Calculated properties

LaGdNi4Ga2 (space group P-6m2); TM; total magnetic moment per atom 0.89 μB per atom
CsRbIrCl4Br2 (space group I-4m2), +3.6% biaxial strain in the (001) plane, other dimensions held; AM05; total magnetic moment per atom 0.11 μB per atom